Calculated properties

Crystal	Space group	Method	Remark	Energy of mixing from YInSe3 and YInS3 in the P3m1 structure [meV/atom]
YInSe2S	Cm	optB88-vdW	doubtful: it includes the strain energy of another functional's geometry	17.71